Computed values

## Ni2AgCuIn2 (space group Amm2)
DFT (r2SCAN) results
remark: doubtful: it includes the strain energy of another functional's geometry
energy of formation: 0.00 eV/atom

## PtWS4 (space group P2/m)
PBE+D3(BJ) results
energy of formation: -0.41 eV/atom